formula; symmetry; theory; result
ordered LiIn₀.₅Ga₀.₅SeTe; P1; PET-OMAD-S+D3(BJ) (machine-learned potential); "shear modulus (Hill average) 12.36 GPa; Young's modulus (Hill average) 33.05 GPa; highest zone-centre vibration of the computed cell 467.5 cm⁻¹; energy relative to the C2 order 33.92 meV/atom; Poisson's ratio (Hill average) 0.337; longitudinal speed of sound in a polycrystal 3.205 km/s"
intermetallic Cu₅Al₇; Amm2; EAM (force field); "shear modulus (Hill average) 29.33 GPa; Young's modulus (Hill average) 80.07 GPa; Poisson's ratio (Hill average) 0.365; longitudinal speed of sound in a polycrystal 5.411 km/s; transverse speed of sound in a polycrystal 2.494 km/s; elastic Debye temperature 340.2 K"